Calculations on Cs2Pb2I2Cl3Br (Amm2, no. 38) (applied [100]–[001] shear of +3.6%) with DFT (r2SCAN) yield an E_strain of 0.792 meV per atom and a shearing stress (τ) of 0.179 GPa.